First-principles data

Within r²SCAN+rVV10, trichloro(cyclopentadienyl)hafnium adsorbed on OH-terminated a-MoO3 (4.1 OH/nm²) as a model for molybdenum native oxide (cell footprint 1.46 nm²) (remark: one patch of a glass that a learned potential made) is found to have a change in the cell's dipole moment on adsorption (positive if its positive end points outward) of -0.33 e Å, a zero-point correction to the adsorption energy of 0.02 eV and a harmonic entropy of adsorption (250 °C, 1 bar) of -198 J/(mol K).
Within HSE06 + Boltzmann transport with a constant mean free path, NiPdP (space group P-62m) (r2SCAN structure) (remark: not checked against measurements) is found to have a transverse orbital magnetoresistance Δρ/ρ (averaged over three axes, with field times mean free path at 100 T nm) of 1.3 %, a transverse orbital magnetoresistance Δρ/ρ (averaged over three axes, with field times mean free path at 1000 T nm) of 35 %, a longitudinal orbital magnetoresistance Δρ/ρ (averaged over three axes, with field times mean free path at 100 T nm) of 0.69 % and a longitudinal orbital magnetoresistance Δρ/ρ (averaged over three axes, with field times mean free path at 1000 T nm) of 18 %.